DFT results

When the Co impurity in a Σ7 [-111](321) symmetric tilt boundary of FCC Ir (1.21 solute atoms per nm²) is calculated with r²SCAN (remark: this method missed its lab check), the solute segregation energy from its most stable site in bulk Ir to the most favourable segregation site (negative for exothermic segregation) is -0.06 eV.